Calculated properties

crystal, symmetry, system, theory, electron affinity χ [eV]
trigonal Mg4S2SeTe(11-20) surface, "P3m1, #156", film thickness 4.2 Å, PBEsol, 3.2